Calculated properties

Au3 In1 Sb2 in I4/mmm by DFT-PBEsol => heat of formation -0.08 eV per atom
C1 Cd1 Ta2 in P6₃/mmc by SG4 => heat of formation -0.40 eV per atom
N4 V1 W3 in P3m1 by vdW-DF2 (remark: doubtful: it includes the strain energy of another functional's geometry) => heat of formation -0.42 eV per atom
Ag2 As1 Ba1 Ca1 P1 in C2/m by optB86b-vdW (remark: doubtful: it includes the strain energy of another functional's geometry) => heat of formation -0.80 eV per atom
Pd2CuIn in P4/mmm by DFT (LDA) => heat of formation -0.42 eV per atom
Ag1 Sn1 Y2 in Amm2 by DFT-HSE06 => heat of formation -0.62 eV per atom
Mo2 N1 Zr1 in Cmmm by DFT-PBEsol => heat of formation -0.52 eV per atom
Mg1 Se4 Te1 in P2/c by vdW-DF2 => heat of formation -0.29 eV per atom